Simulation summary

crystal  system  method  remark  shortest bond length Hf-O [Å]  longest bond length Hf-O [Å]  bond length Hf-F (to the adsorbate) [Å]
hydroxylated m-HfO₂(001) at a bridging OH coverage of 7.6 nm⁻²  surface Hf atom (bonded to 6 O, and to F of the adsorbate; 1.1 Å below the adsorbate-free surface's top heavy atom) beside reacted ClF3 (split into ClF2 (on Hf and O) and F (on Hf)), coverage 0.95 per nm²  r²SCAN+rVV10  other products may be lower  2.04  2.28  2.16